{"formula": "Zn5SeTe4", "sg": "I-4m2", "case": "(100) surface, 6.4 Å film", "xc": "vdW-DF2", "CBM depth below vacuum [eV]": 4.21}
{"formula": "trigonal Ba1 Fe1 I1 O6(11-20) slab", "sg": "P312, trigonal", "case": "film thickness 7.9 Å", "xc": "PBEsol", "remark": "not the ground state", "CBM depth below vacuum [eV]": 5.36}
{"formula": "tetragonal Al1 Bi2 In1(110) slab", "sg": "I-42d, tetragonal", "case": "film thickness 9.3 Å", "xc": "PBEsol", "CBM depth below vacuum [eV]": 3.80}
{"formula": "corundum-type vanadium trioxide(11-20) slab", "case": "film thickness 9.5 Å", "xc": "HSE06", "remark": "doubtful", "CBM depth below vacuum [eV]": 4.18}
{"formula": "trigonal Hf1 Pt1 S6 Sn1", "sg": "P312, trigonal", "case": "two-dimensional (2D) nanosheet, 1-layer", "xc": "r2SCAN+rVV10", "CBM depth below vacuum [eV]": 4.93}
{"formula": "BiNbO4", "sg": "Cmc21", "case": "(110) surface, 3.8 Å film", "xc": "LDA", "CBM depth below vacuum [eV]": 4.32}
{"formula": "Bi1 H1 O6 Se2", "case": "two-dimensional (2D) nanosheet", "xc": "r²SCAN", "remark": "doubtful", "CBM depth below vacuum [eV]": 1.97}
{"formula": "orthorhombic As1 Ga3 In2 Sb4(010) slab", "sg": "Imm2, orthorhombic", "case": "film thickness 8.8 Å", "xc": "HSE06", "CBM depth below vacuum [eV]": 3.96}
{"formula": "monoclinic Br4 Cr1 Li1", "sg": "P2/m, monoclinic", "case": "two-dimensional (2D) nanosheet, 2L", "xc": "HSE06", "CBM depth below vacuum [eV]": 4.97}
{"formula": "ScSeCl", "case": "neutral Sc vacancy in a sheet, 36-atom cell", "xc": "HSE06", "remark": "doubtful", "CBM depth below vacuum [eV]": 6.28}
{"formula": "monoclinic K1 Na1 O2 Tl2(010) slab", "sg": "Cm, monoclinic", "case": "film thickness 5.3 Å", "xc": "PBEsol", "CBM depth below vacuum [eV]": 2.60}
{"formula": "CuZnGaSe3", "sg": "Cm", "case": "(010) surface, 4.0 Å film", "xc": "MS1", "CBM depth below vacuum [eV]": 3.38}
{"formula": "rhombohedral zinc(II) selenide (ZnSe)", "sg": "R3m, rhombohedral", "case": "(11-20) face, film thickness 8.0 Å", "xc": "HSEsol", "CBM depth below vacuum [eV]": 3.41, "experiment": "ZnSe (F-43m): electron affinity 4.09 eV (approximate value)"}
{"formula": "Ag1 Mg1 Rb1 Te2", "case": "(100)-oriented film, ~9 Å thick, outermost Te replaced by S", "xc": "N12-SX", "CBM depth below vacuum [eV]": 2.16}
{"formula": "monoclinic As1 I5 Pb4(100) slab", "sg": "C2/m, monoclinic", "case": "film thickness 9.6 Å", "xc": "HISS+SOC", "CBM depth below vacuum [eV]": 4.41}
{"formula": "rhombohedral I3 In1 Sn1(0001) slab", "sg": "R-3, rhombohedral", "case": "film thickness 7.8 Å", "xc": "LDA", "CBM depth below vacuum [eV]": 3.31}